Simulation summary

GGA-PBEsol gives alpha-quartz-type GaAsO4 [P3121] (uniaxial [11-20] strain of -1.6%) a mean lateral strain ε_lat of 0.425 %.

GGA-PBEsol gives Ga2CO [P3m1] (uniaxial [11-20] strain of -0.5%) a mean lateral strain ε_lat of 0.170 %.